First-principles data

Cu2CoTeO6 [I212121] / Boltzmann equation in r²SCAN+U+rVV10 (remark: without scattering by spins) / lattice thermal conductivity in r2SCAN+U with dispersion forces at 300 K in the worst direction: 2.03 W/(m K) / ratio of the best direction's lattice thermal conductivity to the worst's at 300 K by the Boltzmann equation in r2SCAN+U: 1.06 / mean lattice thermal conductivity at 300 K by the Boltzmann equation in r2SCAN+U: 2.09 W/(m K)
double perovskite Sr2CuTeO6 / Boltzmann equation in r²SCAN+U+rVV10 (remark: without scattering by spins) / lattice thermal conductivity in r2SCAN+U with dispersion forces at 300 K in the worst direction: 2.82 W/(m K) / ratio of the best direction's lattice thermal conductivity to the worst's at 300 K by the Boltzmann equation in r2SCAN+U: 1.26 / mean lattice thermal conductivity at 300 K by the Boltzmann equation in r2SCAN+U: 3.31 W/(m K)
Sr2CuO3Cl [P4/nmm] / Boltzmann equation in r²SCAN+U+rVV10 (remark: without scattering by spins) / lattice thermal conductivity in r2SCAN+U with dispersion forces at 300 K in the worst direction: 1.48 W/(m K) / ratio of the lattice thermal conductivity in r2SCAN+U with dispersion forces at 300 K in the best direction to that in the worst: 3.64 / mean lattice thermal conductivity in r2SCAN+U with dispersion forces at 300 K: 4.09 W/(m K)